Computed values

Calculations on the As2 Cs2 Cu1 Ni1 (0 1 0) surface (Pmc2_1) (alt. termination) with r2SCAN yield a work function φ of 2.3 eV.

Calculations on a neutral oxygen vacancy in Cr1 O5 V1 (P4/n) with r²SCAN+U yield a change in net spin moment caused by a single vacancy of 2 μB.